Calculated properties

Within DFT-PBEsol, LaYO2H2 (P-4m2, #115) is found to have a ΔHf of -2.28 eV atom⁻¹.